First-principles data

Task: estimate the DFT-r2SCAN result for tetragonal HfTaCu2Si4 (space group P4mm, no. 99).
Answer: CIELAB lightness L* 79, CIE 1976 a* coordinate 3, color parameter b* 4 and C* value in CIELAB color space 5

Q: What does r²SCAN+rVV10 give for 2H-NbTe2 (space group P63/mmc)?
A: The CIELAB lightness L* is 69, the CIE 1976 a* coordinate is -4, the color parameter b* is 6 and the C* value in CIELAB color space is 7.

Q: What does DFT-r2SCAN give for tetragonal Mn2CoZn (space group P4mm, no. 99)?
A: The CIELAB lightness L* is 78, the CIE 1976 a* coordinate is 3, the color parameter b* is 4 and the C* value in CIELAB color space is 5.

Q: What does r²SCAN+rVV10 give for cubic Ca12Bi4N3Se (space group Im-3m, no. 229)?
A: The CIELAB lightness L* is 64, the CIE 1976 a* coordinate is -3, the color parameter b* is -4 and the C* value in CIELAB color space is 5.

Q: What does DFT-r2SCAN give for hexagonal Nb4AlC2S (space group P-6m2, no. 187)?
A: The CIELAB lightness L* is 74, the CIE 1976 a* coordinate is 6, the color parameter b* is -4 and the C* value in CIELAB color space is 8.

Task: estimate the DFT-r2SCAN result for tetragonal TiVGa (space group P4/nmm, no. 129).
Answer: CIELAB lightness L* 79, CIE 1976 a* coordinate 0.00, color parameter b* 4 and C* value in CIELAB color space 4

Task: estimate the DFT-r2SCAN result for Sc6Ni5 (space group Immm).
Answer: CIELAB lightness L* 68, CIE 1976 a* coordinate 3, color parameter b* 0.00 and C* value in CIELAB color space 3

Q: What does DFT-r2SCAN give for tetragonal Cu2Au6Zn (space group P42/mnm, no. 136)?
A: The CIELAB lightness L* is 85, the CIE 1976 a* coordinate is 6, the color parameter b* is 18 and the C* value in CIELAB color space is 19.

Task: estimate the DFT-r2SCAN result for Y6Ag5Ga (space group Cmmm).
Answer: CIELAB lightness L* 72, CIE 1976 a* coordinate 1, color parameter b* 10 and C* value in CIELAB color space 10

Task: estimate the DFT-r2SCAN result for cubic TaFe4Pt (space group F-43m, no. 216).
Answer: CIELAB lightness L* 81, CIE 1976 a* coordinate 0.00, color parameter b* 1 and C* value in CIELAB color space 1

Q: What does DFT-r2SCAN give for SrMg4Pd2 (space group P42/mnm)?
A: The CIELAB lightness L* is 87, the CIE 1976 a* coordinate is -2, the color parameter b* is 7 and the C* value in CIELAB color space is 8.

Q: What does DFT-r2SCAN give for orthorhombic Hf3PN6 (space group Cmc21, no. 36)?
A: The CIELAB lightness L* is 50, the CIE 1976 a* coordinate is 1, the color parameter b* is -2 and the C* value in CIELAB color space is 2.

Task: estimate the DFT-r2SCAN result for Zr4PdPt (space group P4/mcc).
Answer: CIELAB lightness L* 81, CIE 1976 a* coordinate 0.00, color parameter b* 6 and C* value in CIELAB color space 6

Q: What does DFT-r2SCAN give for Pt9GaAl2 (space group P4/mmm)?
A: The CIELAB lightness L* is 83, the CIE 1976 a* coordinate is 0.00, the color parameter b* is -3 and the C* value in CIELAB color space is 3.

Task: estimate the DFT-r2SCAN result for trigonal Sc2MgAg3 (space group P-3m1, no. 164).
Answer: CIELAB lightness L* 73, CIE 1976 a* coordinate 4, color parameter b* 2 and C* value in CIELAB color space 5

Q: What does DFT-r2SCAN give for rhombohedral Ca3Pt8Ga (space group R3m, no. 160)?
A: The CIELAB lightness L* is 80, the CIE 1976 a* coordinate is -1, the color parameter b* is 2 and the C* value in CIELAB color space is 2.